Calculated properties

[HSE06 hybrid DFT] rhombohedral AuSn2Sb (R3m, rhombohedral): calculated band gap with spin-orbit coupling = 0.00 eV
[r2SCAN meta-GGA] monoclinic Ca2Au2Al3 (C2/m, monoclinic): calculated band gap with spin-orbit coupling = 0.00 eV
[r2SCAN meta-GGA] La5Pt4Au (Immm): calculated band gap with spin-orbit coupling = 0.00 eV
[HSE06 hybrid DFT] monoclinic RaLaCl4 (C2/c, monoclinic): calculated band gap with spin-orbit coupling = 0.00 eV
[r2SCAN meta-GGA] hexagonal Mg3IrPd2Ga3 (P-62m, hexagonal): calculated band gap with spin-orbit coupling = 0.00 eV
[r2SCAN meta-GGA] orthorhombic TaNb12In3 (Pmmm, orthorhombic): calculated band gap with spin-orbit coupling = 0.00 eV
[r2SCAN meta-GGA] Rb3LiTl2F9 (P-3m1): calculated band gap with spin-orbit coupling = 0.00 eV
[HSE06 hybrid DFT] trigonal Hg2SeS (P3m1, trigonal): calculated band gap with spin-orbit coupling = 0.00 eV
[HSE06 hybrid DFT] hexagonal Bi3OSe3 (P63/m, hexagonal): calculated band gap with spin-orbit coupling = 0.00 eV
[r2SCAN meta-GGA] tetragonal BaNiSn3 (I4mm, tetragonal): calculated band gap with spin-orbit coupling = 0.00 eV
[r2SCAN meta-GGA] ScTaRu (I4/mmm): calculated band gap with spin-orbit coupling = 0.00 eV
[r2SCAN meta-GGA] tetragonal Hf3Zn2Al (P4/mmm, tetragonal): calculated band gap with spin-orbit coupling = 0.00 eV